First-principles data

β-Si3N4, carbon interstitial (C_i), charge +3, spin 1/2, about Cs symmetry, nucleus: N with 3 Si at 1.72 to 1.75 Å, 2.61 Å from the atom with the most spin / HSE06 / smallest-magnitude principal value of the ¹⁴N hyperfine tensor: 3.02 MHz / intermediate-magnitude principal value of the ¹⁴N hyperfine tensor: 3.06 MHz / principal ¹⁴N hyperfine coupling constant of largest magnitude: 6.48 MHz / core-polarization contribution to the ¹⁴N isotropic hyperfine coupling constant: -0.74 MHz
wurtzite AlN, nitrogen vacancy next to an aluminum vacancy (V_N–V_Al), charge -1, spin 1/2, about Cs symmetry, nucleus: N with 4 Al at 1.85 to 1.91 Å, 1.85 Å from the atom with the most spin, mean of 2 alike, the higher in isotropic coupling's size of 2 such / HSE06 / smallest-magnitude principal value of the ¹⁴N hyperfine tensor: 5.64 MHz / intermediate-magnitude principal value of the ¹⁴N hyperfine tensor: 5.68 MHz / principal ¹⁴N hyperfine coupling constant of largest magnitude: 11.0 MHz / core-polarization contribution to the ¹⁴N isotropic hyperfine coupling constant: -1.55 MHz